{"compound": "HfO2", "space_group": "Pca21, no. 29", "system": "silicon replacing hafnium neighboring a native oxygen interstitial, charge +1, spin 1/2, about C1 symmetry, nucleus: O with 1 O at 1.31 Å and 2 Hf at 2.25 to 2.26 Å, 1.31 Å from the atom with the most spin", "method": "HSE06", "remark": "the electron may be partly the host's own", "isotropic hyperfine interaction with the oxygen-17 nucleus [MHz]": -25.3, "axial component of the ¹⁷O hyperfine tensor, (A∥ − A_iso)/2 [MHz]": -54.2, "¹⁷O CQ [MHz]": -15.4, "EFG asymmetry parameter η": 0.74, "site spin magnetisation (Voronoi-cell integration) [electrons]": 0.293, "Ns↑ − Ns↓ in the atom's PAW sphere [electrons]": 0.005}
{"compound": "monoclinic ZrO2", "space_group": "P21/c, no. 14", "system": "niobium replacing zirconium neighboring hydrogen in an interstitial position, charge -1, spin 1/2, about C1 symmetry, nucleus: O with 3 Zr at 2.15 to 2.20 Å, 1 H at 2.26 Å and 1 Nb at 2.26 Å, 2.26 Å from the atom with the most spin", "method": "PBEsol on HSE06 geometries", "isotropic hyperfine interaction with the oxygen-17 nucleus [MHz]": 1.92, "axial component of the ¹⁷O hyperfine tensor, (A∥ − A_iso)/2 [MHz]": -1.98, "site spin magnetisation (Voronoi-cell integration) [electrons]": 0.016}